Simulation summary

Formula & Symmetry & Functional & Mean density of states in a window of roughly ±0.2 eV centred on E$_{F}$ [states/eV per atom] & Isotropic shear modulus μ (Hill approximation) [GPa] & Aggregate Young's modulus Y (VRH) [GPa] & Elastic tensor component C$_{11}$ [GPa] & Elastic tensor component C$_{12}$ [GPa] & Elastic tensor component C$_{13}$ [GPa] \\
\hline
hexagonal Cu6 In1 Sn1 & P$\bar{6}$m2 & PBEsol & 0.308 & 42.57 & 114.9 & 161.9 & 98.76 & 104.8 \\